Computed values

Q: What does one-shot HSE06 on r2SCAN+rVV10 orbitals and geometries give for a vacuum-separated Hf$_{0.5}$Zr$_{0.5}$O$_2$ (110) slab containing 6 cation planes and constructed from the tetragonal structure (space group P42/nmc) (hkl for a 3.6 × 3.6 × 5.2 Å cell, Hf/Zr planes alternating, 1 × (O → 2 F) per face per 26 Å²) (remark: not checked against measurements; it may have no barrier to the lower form; only metastable; the k-mesh can miss a band edge)?
A: The ionization energy of the surface with the higher vacuum level is 9.01 eV, the ionization energy of the surface with the lower vacuum level is 8.94 eV, the electron affinity of the surface with the higher vacuum level is 3.43 eV, the EA (lower-vacuum-level face) is 3.37 eV and the calculated bandgap energy (counting any surface states) is 5.58 eV.

Q: What does one-shot HSE06 on r2SCAN+rVV10 orbitals and geometries give for a freestanding ZrO$_2$ membrane with (211) faces and 2 cation layers, derived from the antipolar orthorhombic Pbca polymorph (indexing cell: 10.1 × 5.3 × 5.1 Å, adsorbates: none) (remark: this method missed its lab check; it may have no barrier to the lower form; only metastable; the k-mesh can miss a band edge)?
A: The IP (bulk VBM, average of both sides) is 8.06 eV.

Task: estimate the one-shot HSE06 on r2SCAN+rVV10 orbitals and geometries result for a free-standing (111) slab of polar orthorhombic (Pca21) HfO$_2$ with 5 cation layers (polarization along c, fluorine substituted for oxygen 2:1 on both surfaces, 1 O replaced per surface per 45 Å² cell) (remark: this method missed its lab check; the k-mesh can miss a band edge).
Answer: bulk-referenced IP on the positive side of the polarization 7.56 eV and ionization energy from the bulk VBM at the negative polar surface 9.90 eV